Calculated properties

orthorhombic HgZn2Rb3Cs3Te3 [Imm2] / PBEsol / highest zone-centre vibration of the computed cell: 82.22 cm⁻¹ / energy of mixing from CsRbHgTe and CsRbZnTe in the F-43m structure: 0.038 meV/atom
cubic FeLa3O [Pm-3m] / r²SCAN (remark: doubtful: the result may have an error that comes from the set-up or the analysis) / highest zone-centre vibration of the computed cell: 350.7 cm⁻¹